Calculated properties

TiAl3N4 [P-43m, No. 215] | rVV10 | formation energy: -1.33 eV/atom